Task: estimate the LDA on r2SCAN+rVV10 geometries result for the 180° domain wall on (10-10) in wurtzite Al0.583Sc0.417N (the zigzag inversion boundary IDB*, one random arrangement of 216 sites) (remark: not checked against measurements).
Answer: σ_DW 157 mJ/m² and average activation energy per unit wall area for moving a flat domain wall by one step 221 mJ/m²

Task: estimate the binary-encounter-Bethe (BEB) theory on Hartree-Fock orbitals with an ωB97M-V threshold result for gaseous AuMe(CNMe) (name: methyl(methyl isocyanide)gold) (remark: not checked against measurements; Hartree-Fock's electronic state may differ from DFT's).
Answer: ionization rate constant K_iz for Maxwellian electrons at T_e = 2 eV 5.2e-16 m³/s, ionization rate constant K_iz for Maxwellian electrons at T_e = 3 eV 3.6e-15 m³/s, ionization rate constant K_iz for Maxwellian electrons at T_e = 5 eV 2.1e-14 m³/s and ionization rate constant K_iz for Maxwellian electrons at T_e = 10 eV 1.1e-13 m³/s

Q: What does B2GP-PLYP-D3(BJ)//ωB97X-D3(BJ) give for the gas-phase dissociative electron attachment e⁻ + SH(OEt) → SH + OEt⁻ (remark: not checked against measurements)?
A: The thermochemical threshold at 0 K is 0.87 eV.

Q: What does HSE06 on r2SCAN geometries give for a Ga atom (with a share of the trapped electrons; neighbours O at 1.87, 1.89 and 1.94 Å; nearest metal Ga at 2.48 Å; 1.52 Å from the defect) at an O vacancy holding one H (charge -1; as H on metal; the missing O was bonded to 1 In and 2 Ga; nearest metals Ga at 1.5 Å, Ga at 1.7 Å, In at 2.7 Å, Zn at 3.1 Å and In at 3.5 Å) in a-InGaZnO (In:Ga:Zn = 1:3:2) (remark: such values missed their lab check; a learned potential made the glass; metals trap two of the electrons, and in HSE06 such forms are almost never as stable as charge +1)?
A: The quadrupole interaction constant C_Q of the ⁷¹Ga nucleus is 27.8 MHz and the quadrupolar asymmetry is 0.83.